bare a-InGaZnO₄, C atom (in C4H10Ga; bonded to 2 H, C and Ga; C-C 1.53 Å, C-Ga 1.99 Å) of reacted GaEt3 (split into C4H10Ga (on O) and C2H5 (on Ga)), coverage 0.86 per nm² by r2SCAN+rVV10 (remark: one small patch, and a learned potential made the glass; other products may be lower) → shortest C–H bond length 1.10 Å, length of the longest carbon–hydrogen bond 1.11 Å, height relative to the topmost heavy atom of the surface before adsorption -0.2 Å
gaseous (ethyldimethylamine)trihydridoaluminium (AlH3(NEtMe2)), C atom (bonded to 2 H, N and C), isolated molecule by r2SCAN+rVV10 → shortest C–H bond length 1.09 Å, length of the longest carbon–hydrogen bond 1.10 Å, d_C-N 1.49 Å, length of the C–C bond 1.51 Å